First-principles data

Compound & Space group & Case & Method & Remark & Result \\
\hline
ZrNiSi (zirconium nickel silicide) & No. 62 & (101) slab, ZrSi termination above Zr & DFT (r2SCAN) & - & work function 3.41 eV \\
GeSiS3 & P21/c & S on Ge's site & r2SCAN+rVV10 with HSE06 band edges & further charges may be stable & zero phonon line (electron capture at charge -3) 1.52 eV; relaxation energy (electron capture at charge -3) 0.36 eV; mean phonon energy (electron capture at charge -3) 37 meV; lower bound on the Huang Rhys factor (electron capture at charge -3) 9.6; classical barrier to nonradiative capture (electron capture at charge -3) 0.96 eV; emission peak if radiative (electron capture at charge -3) 1.17 eV \\
C2H2AgClN2S2 & No. 19 & (001) slab, H termination above N & r2SCAN+rVV10 & - & outer atoms move out from slab middle (H) 0.04 Å \\
Ba2ZrRuO6 & Fm-3m & dilute S solute & DFT (r2SCAN) & it replaces Zr; with a chemical potential of -9.59 eV for the replaced atom & heat of solution from its element -0.58 eV \\
alpha-Al2O3 & - & Al vacancy (V_Al) & PBE0 & v_Al(+2) can rearrange into a lower defect; the host may rearrange around v_Al(+2); the host may rearrange around v_Al(+1); v_Al can rearrange into a lower defect & transition level above valence band (+2/+1) 1.10 eV \\
Li2Cu2TeO6 & No. 12 & (10-1) slab, O termination above 2 O & DFT (r2SCAN) & - & outer atoms move out from slab middle (O) -0.14 Å \\
La2Rh5B4 (lanthanum rhodium boride) & No. 69 & (001) slab, half a layer of Rh termination above La & DFT (r2SCAN) & - & work function 3.57 eV \\
Mg3HfRh4 & P4/mmm & (101) surface, ending in 2 Rh over MgHf and, on the other side, ending in 2 Mg over 2 Rh & DFT (r2SCAN) & - & mean surface energy 2.15 J/m²; mean tensile surface stress averaged over directions 1.6 N/m \\
zinc-blende SiC & - & substitutional Sc on the Si site (Sc_Si), in the growth that favours it most & r2SCAN with HSE06 band edges & further charges may be stable & formation energy with Fermi level in mid gap 3.36 eV \\
CuGa3As2Se2 & No. 115 & (001) slab, half a layer of Cu termination above Se, from the bulk band edges & DFT (r2SCAN) & - & ionization energy 4.77 eV \\
rhombohedral GeTe & - & Er on Ge's site & DD-RSH-CAM & further charges may be stable; 4f levels left out & transition level above valence band (+1/0) 0.56 eV; transition level below conduction band (+1/0) 0.00 eV \\
Ba3Hf2O7 (barium hafnium oxide) & No. 139 & (100) slab, Ba3Hf2O7 termination above Ba3Hf2O7, from the bulk band edges & DFT (r2SCAN) & - & ionization energy 4.60 eV \\
ordered Cd0.5Zn0.5S & No. 115 & substitutional Li on the Zn site (Li_Zn) & r2SCAN with HSE06 band edges & further charges may be stable & transition level above valence band (0/-1) 0.23 eV; transition level below conduction band (0/-1) 2.31 eV \\
Rb3NaTiO4 (rubidium sodium titanium oxide) & No. 14 & (100) slab, Rb termination above O & DFT (r2SCAN) & - & outer atoms move out from slab middle (Rb) -0.19 Å \\
Ba2MnTaO6 (barium manganese tantalum oxide) & No. 139 & (001) slab, MnTaO4 termination above O, from the bulk band edges & r2SCAN+U & - & electron affinity 4.59 eV \\
LaCrO3 & R-3c & (10-11) surface, ending in half a plane of LaO over O & r2SCAN+U & - & outer atoms move out from slab middle (O) -0.23 Å; outer atoms move out from slab middle (La) -0.02 Å \\
Nb2Se9 (niobium selenide) & No. 2 & substitutional F on the Se site (F_Se), site 2i at 0.23 0.43 0.09, in the growth that favours it most & r2SCAN+rVV10 with HSE06 band edges & further charges may be stable & formation energy with Fermi level in mid gap 0.63 eV \\
Ba3Mo2O2(PO4)4 & No. 2 & (010) slab, O termination above O and Ba2O2, from the bulk band edges & r2SCAN+U & - & ionization energy 5.46 eV \\
SrS2 & I4/mcm & (112) surface, ending in S over Sr2S2 & DFT (r2SCAN) & - & tensile surface stress averaged over directions 0.6 N/m \\
K2LiGaF6 & Fm-3m & Li vacancy & hybrid DFT (HSE06) & further charges may be stable & transition level above valence band (0/-1) 0.88 eV; transition level below conduction band (0/-1) 8.15 eV \\
Zr6Rh7Al16 & Fm-3m & (110) surface, ending in 2 Al over 2 Zr & DFT (r2SCAN) & - & work function 4.18 eV \\
ordered Ga0.5Al0.5F3 & No. 148 & H interstitial defect (H_i) & DD-RSH-CAM & further charges may be stable & transition level above valence band (+1/-1) 10.24 eV; transition level below conduction band (+1/-1) 3.41 eV \\
Fe11Si5 (iron silicide) & No. 221 & (100) slab, 4 Fe termination above FeSi3 & DFT (r2SCAN) & - & work function 4.35 eV \\
RbCaBr3 & Pnma & (100) surface, ending in 2 Br over Rb, from the bulk band edges & r2SCAN+rVV10 & - & ionization energy 7.66 eV \\
diamond cubic Si & Fd-3m & Zn on Si's site next to interstitial Ni & hybrid DFT (HSE06) & shallow levels aren't counted & highest stable charge 0 e; lowest stable charge -1 e \\
Cu2CdSiTe2S2 & No. 42 & S vacancy (V_S), in the growth that favours it most & r2SCAN with HSE06 band edges & further charges may be stable & formation energy with Fermi level at valence band top (charge 0) 1.57 eV \\
CdZn2Te3 (cadmium zinc telluride) & No. 9 & Te vacancy (V_Te), site 4a at 0.13 0.26 0.87 & r2SCAN+rVV10 with HSE06 band edges & further charges may be stable & zero phonon line (hole capture at charge +1) 1.16 eV; relaxation energy (hole capture at charge +1) 0.96 eV; mean phonon energy (hole capture at charge +1) 9 meV; lower bound on the Huang Rhys factor (hole capture at charge +1) 111.4; classical barrier to nonradiative capture (hole capture at charge +1) 0.01 eV \\
Y3Ga5O12 & Ia-3d & (110) surface, ending in half a plane of Ga over O, from the bulk band edges & DFT (r2SCAN) & - & electron affinity 2.93 eV \\
Ba3SrSb2O9 & No. 2 & Ba vacancy (V_Ba), site 2i at 0.36 0.68 0.6, in the growth that favours it most & r2SCAN with HSE06 band edges & - & formation energy with Fermi level at valence band top (charge +1) 2.52 eV; formation energy with Fermi level at valence band top (charge -1) 4.67 eV; formation energy with Fermi level at valence band top (charge -2) 6.18 eV \\
alpha-As2Te3 & - & substitutional Se on the As site (Se_As), site 4i at 0.12 0 0.44 & hybrid DFT (HSE06) & - & transition level above valence band (+1/-1) 0.46 eV; transition level below conduction band (+1/-1) 0.28 eV \\
SrLaO (strontium lanthanum oxide) & No. 12 & (001) slab, LaO termination above Sr, Sr, LaO and LaO & r2SCAN+rVV10 & - & tensile surface stress averaged over directions 0.1 N/m \\
Ca5SnTe6 (calcium tin telluride) & No. 12 & (131) slab, Ca5SnTe6 termination above Ca5SnTe6, from the bulk band edges & r2SCAN+rVV10 & - & electron affinity 2.75 eV \\